Computed values

Within r2SCAN+rVV10 shifted to the HSE06 gap, VMnKTe3 in P21/m, No. 11 is found to have a refractive index n (λ → ∞) of 3.28, an optical permittivity ε_opt of 10.8, a refractive index n (λ = 589 nm) of 2.99, a Δn(λ → ∞) of 0.928, an optical birefringence at 589 nm of 0.308 and a direct absorption onset at α = 1 μm⁻¹ of 0.57 eV.

HgPb2O2I2 in C2/m, No. 12 was studied in r2SCAN+rVV10 shifted to the HSE06 gap, where its refractive index n (λ → ∞) equals 2.49, its optical permittivity ε_opt equals 6.19, its refractive index n (λ = 589 nm) equals 2.65, its Δn(λ → ∞) equals 0.192, its optical birefringence at 589 nm equals 0.245 and its Abbe no. equals 11.

Within r2SCAN+U shifted to the HSE06 gap, orthorhombic CoYO3 is found to have a refractive index n (λ → ∞) of 2.34, an optical permittivity ε_opt of 5.47, a refractive index n (λ = 589 nm) of 2.47, a Δn(λ → ∞) of 0.045, an optical birefringence at 589 nm of 0.056 and an Abbe no. of 12.

Within r2SCAN shifted to the HSE06 gap, Gd3CmZr4O14 in R-3m, No. 166 is found to have a refractive index n (λ → ∞) of 2.04, an optical permittivity ε_opt of 4.15, a refractive index n (λ = 589 nm) of 2.07, a Δn(λ → ∞) of 0.001, an optical birefringence at 589 nm of 0.002 and an Abbe no. of 41.